Simulation summary

clean Ru(0001) surface, reaction FC6H4NH2 → C6H5FN* + H* (by C-H scission), supercell area of 1.01 nm² by r²SCAN+rVV10 → Bader charge on the reacting Ru atom in the transition state 0.09 e, Bader charge on the reacting C atom in the transition state -0.21 e, Bader charge on the reacting H atom in the transition state -0.04 e